Simulation summary

At the LAK on r2SCAN+rVV10 geometries level, P3̅m1 HfS2 with Re at 1.7×10²¹ cm⁻³ on 11.1% of Hf sites (neutral dopants periodically arranged in the layered bulk, cell fixed to the undoped r2SCAN+rVV10 one, spin-orbit interaction omitted) (remark: not checked against measurements) shows a band centre of the lowest spin-minority Re d band within the conduction band, measured from the valence band maximum of 1.86 eV, a bottom of the lowest Re d level in the minority-spin channel of the conduction band, relative to the valence band maximum of 1.49 eV, a top of the lowest minority-spin Re d level in the conduction band above the valence band edge of 2.42 eV, a filling fraction of the lowest-lying minority-spin Re d state in the conduction band of 0.0 % and a PDOS weight on Re of the lowest minority-spin Re-d conduction-band level of 46 %.